First-principles data

Within DFT (r2SCAN), an O atom (bonded to 1 In, 1 Ga and 1 Zn; 3.88 Å from the defect) at an O vacancy (charge 0; the missing O was bonded to 1 Ga and 3 Zn; nearest metals Ga at 1.5 Å, Zn at 1.5 Å, Zn at 2.6 Å, Zn at 2.7 Å and Ga at 3.6 Å) in InGaZnO$_{4}$ with an amorphous structure (remark: such values missed their lab check; a learned potential made the glass) is found to have a NQCC C_Q for ¹⁷O of 5.26 MHz and a η (EFG) of 0.26.